| Crystal | Symmetry | Case | Theory | E_f [eV] |
|---|---|---|---|---|
| GeSi2N4 | #6 | neutral vacancy on the N sublattice (VN) (site 7 of 8), relative to the pure elements, supercell of 28 atoms | PBEsol | 2.58 |
| ZnSnO3 | R32 | neutral Sn vacancy, 40-atom cell, from the pure elements | SevenNet-0+D3(BJ) (machine-learned potential) | 9.89 |